Simulation summary

formula  space group  method  result
ZrO(C2O4)  C2/c  r2SCAN+rVV10  ΔH_f -2.11 eV per atom
Ti2NiB3  Pmmm  DFT-r2SCAN  modulus of rigidity 192 GPa; elastic modulus 453 GPa